{"formula": "Al3NP2", "sg": "P3m1", "xc": "r²SCAN", "lowest zone-center optical phonon frequency (negative if imaginary) [cm-1]": 99.89}
{"formula": "α-Zr", "sg": "P63/mmc", "xc": "ADP (force field)", "lowest zone-center optical phonon frequency (negative if imaginary) [cm-1]": 83.67}
{"formula": "Cd2SeTe", "sg": "P3m1", "case": "+0.75% biaxial strain in the (0001) plane", "xc": "PBE", "lowest zone-center optical phonon frequency (negative if imaginary) [cm-1]": 31.12}
{"formula": "Cu2 Se1 Te1", "sg": "P-6m2", "xc": "MACE-MPA-0 (machine-learned potential)", "lowest zone-center optical phonon frequency (negative if imaginary) [cm-1]": -76.19}
{"formula": "wurtzite SiGe", "case": "-2% uniaxial strain along [1-100]", "xc": "Tersoff (force field)", "lowest zone-center optical phonon frequency (negative if imaginary) [cm-1]": 126.8}
{"formula": "Mg1 S2 Sn1", "sg": "P4mm", "xc": "rev-vdW-DF2", "lowest zone-center optical phonon frequency (negative if imaginary) [cm-1]": 68.06}
{"formula": "Cu4 Ge1 P10", "sg": "R3m", "xc": "MACE-MPA-0 (machine-learned potential)", "lowest zone-center optical phonon frequency (negative if imaginary) [cm-1]": 75.69}
{"formula": "WMoSe4", "sg": "P-6m2", "xc": "SevenNet-0+D3(BJ) (machine-learned potential)", "lowest zone-center optical phonon frequency (negative if imaginary) [cm-1]": 16.71}
{"formula": "Lu2 O9 Sc3 Y1", "sg": "P3m1", "xc": "MACE-MPA-0 (machine-learned potential)", "lowest zone-center optical phonon frequency (negative if imaginary) [cm-1]": 57.88}
{"formula": "Al1 In3 P4", "sg": "Cm", "xc": "PBEsol", "lowest zone-center optical phonon frequency (negative if imaginary) [cm-1]": 52.33}
{"formula": "Cu5 Pt1 Sn6", "sg": "C2/m", "xc": "MACE-MPA-0 (machine-learned potential)", "lowest zone-center optical phonon frequency (negative if imaginary) [cm-1]": 46.18}
{"formula": "CuTaRuCo5", "sg": "Pmm2", "xc": "MACE-MPA-0 (machine-learned potential)", "lowest zone-center optical phonon frequency (negative if imaginary) [cm-1]": 93.61}